{"formula": "plutonium monoantimonide", "sg": "P4/mmm, tetragonal", "xc": "GGA-PBEsol", "calculated bandgap [eV]": 0.00}
{"formula": "Y3Sb2Te", "sg": "P-3m1, trigonal", "xc": "HSE", "calculated bandgap [eV]": 0.00}
{"formula": "Hf-Au-Ag compound HfAuAg4", "sg": "F-43m, cubic", "xc": "SCAN", "calculated bandgap [eV]": 0.00}
{"formula": "NiMgAs (nickel magnesium arsenide)", "sg": "F-43m, cubic", "case": "using the NiZnAs cell parameters", "xc": "r²SCAN", "calculated bandgap [eV]": 0.00}
{"formula": "Mg2Ta2O7", "sg": "C2/m", "xc": "HSE", "calculated bandgap [eV]": 5.44}
{"formula": "MgZnLa2Sn2", "sg": "Immm", "xc": "GGA-PBEsol", "calculated bandgap [eV]": 0.00}
{"formula": "Pd-Ni compound Pd3Ni4", "sg": "Imm2, orthorhombic", "case": "moments aligned ferromagnetically", "xc": "HSE", "calculated bandgap [eV]": 0.00}
{"formula": "W5Al2C3 (tungsten aluminum carbide)", "sg": "R-3m, rhombohedral", "xc": "HSE12s", "calculated bandgap [eV]": 0.00}